Computed values

RPBE on rescaled r²SCAN geometries predicts that one oxygen atom introduced into the amorphous Ti<sub>47</sub>N<sub>33</sub>O<sub>20</sub> structure (mean over cells, without zero-point energy) (remark: not checked against measurements; the glass itself settled at a site, which makes this unsure; a cell of the glass isn't fully settled; the settled glass's own saddles weren't calculated, which makes the barrier unsure; a most stable site has a host atom moved to another place, and a lower one may have been missed; one hop may have a higher saddle; an unconverged hop may be higher; exchange with the host's own atoms wasn't searched, and may be easier; for H in metallic glasses such barriers are mostly above the measured ones; a learned potential made the glass) has an activation energy of diffusion of 2.67 eV.
PBEsol on rescaled r²SCAN geometries gives an extra B atom in amorphous WSi2 (in one cell, at the highest saddle of the easiest endless path, with nearby atoms Si 1.96, W 2.08, W 2.13, W 2.18 Å away, without zero-point energy) (remark: not checked against measurements; the glass itself settled at a site, which makes this unsure; a site's energy may be too low, if the glass itself settled; a most stable site has a host atom moved to another place, and a lower one may have been missed; for H in metallic glasses such barriers are mostly above the measured ones; a learned potential made the glass) an activation energy of diffusion of 2.42 eV.
RPBE on rescaled r²SCAN geometries gives one fluorine atom introduced into the amorphous Ta<sub>36</sub>Si<sub>14</sub>N<sub>50</sub> structure (mean over cells, without zero-point energy) (remark: not checked against measurements; a cell of the glass isn't fully settled; the settled glass's own saddles weren't calculated, which makes the barrier unsure; a most stable site has a host atom moved to another place, and a lower one may have been missed; for H in metallic glasses such barriers are mostly above the measured ones; a learned potential made the glass) an activation energy of diffusion of 2.61 eV.